Simulation summary

1. GaInO4Zn (P2/m), O_i-O_i pair, cation-ordered cell, M = 0 μB at charge 0, M = 1 μB at charge -1, metastable structure in charge state 0: DD-r2SCAN (remark: a lower electronic state was found; it has rearranged away from the named sites; one charge is never the lowest (negative U); the pair isn't bound at some charges; such values missed their lab check) E_rel (q = 0, from the q = -1 geometry) 2.87 eV